Calculated properties

Cu1 Hf1 Si2 (space group P4/nmm) was studied in r2SCAN+rVV10, where its formation energy from the elements equals -0.50 eV/atom.
Within r²SCAN, Be2 Si1 (space group Fm-3m) is found to have a formation energy from the elements of 0.25 eV/atom.
Within r²SCAN, La2 O4 Se1 Th1 (space group P4/mmm) is found to have a formation energy from the elements of -3.69 eV/atom.
Bi1 Ga1 Th1 (space group Cmcm) was studied in r2SCAN+rVV10, where its formation energy from the elements equals -0.41 eV/atom.
Cl2 Rb2 S2 Zr1 (space group I4/mmm) was studied in r²SCAN, where its formation energy from the elements equals -1.99 eV/atom.
Within r2SCAN+rVV10, C2 Cs1 Pd1 Rb1 (space group P-3m1) is found to have a formation energy from the elements of -0.03 eV/atom.
Within r2SCAN+rVV10, H1 Na1 (space group P6_3/mmc) is found to have a formation energy from the elements of -0.26 eV/atom. As measured, H1 Na1 (Fm-3m) has a formation enthalpy of -13.6 kcal/mol (298 K).
Within r²SCAN, Ba4 S5 Tl1 (space group I4/m) is found to have a formation energy from the elements of -1.95 eV/atom.
Within r2SCAN+rVV10, Ba1 Nb3 O6 (space group P-62m) is found to have a formation energy from the elements of -2.90 eV/atom.
Within r2SCAN+rVV10, H7 K3 Pd3 (space group Pmmm) is found to have a formation energy from the elements of -0.26 eV/atom.
Cs2 O7 S2 (space group P1) was studied in PBEsol, where its formation energy from the elements equals -1.77 eV/atom.
P3 V1 (space group Pnma) was studied in r²SCAN, where its formation energy from the elements equals -0.42 eV/atom.
Within r²SCAN, Pa1 Pt4 Zr1 (space group I4mm) is found to have a formation energy from the elements of -1.15 eV/atom.
Be3 Ni1 Pd2 (space group P4/mmm) was studied in PBEsol, where its formation energy from the elements equals -0.57 eV/atom.
Within PBEsol, α-MoB2 (space group P6/mmm) is found to have a formation energy from the elements of -0.34 eV/atom. Measurements on MoB2 (P6/mmm) find a formation enthalpy of -96.2 kJ/mol, or -0.332 eV/atom (hexagonal, 298 K).
Within r²SCAN, Zn3(BO3)2 (space group P-1) is found to have a formation energy from the elements of -2.06 eV/atom.
F4 Mo1 N1 Na1 (space group Cc) was studied in r²SCAN, where its formation energy from the elements equals -2.35 eV/atom.
Bi2 O4 Pb2 S1 (space group C2/m) was studied in PBE, where its formation energy from the elements equals -1.00 eV/atom.
Within r2SCAN+rVV10, Be1 I4 K1 Na1 (space group Pnma) is found to have a formation energy from the elements of -1.17 eV/atom.
Within r2SCAN+rVV10, CsRbGeF4 (space group Pnma) is found to have a formation energy from the elements of -2.73 eV/atom.
TiGe2TeF6 (space group Amm2) (no spin) was studied in r2SCAN+D4, where its formation energy from the elements equals -2.40 eV/atom.
Bi1 Cl2 La1 S2 (space group Pmn2_1) was studied in r²SCAN, where its formation energy from the elements equals -1.73 eV/atom.
Within r²SCAN, O16 Ra8 Sn3 Ti1 (space group Immm) (NM calculation) is found to have a formation energy from the elements of -2.65 eV/atom.
zinc-blende CuBr was studied in r2SCAN+rVV10, where its formation energy from the elements equals -0.30 eV/atom. When it is measured, the formation enthalpy is -0.5421 eV/atom (298 K).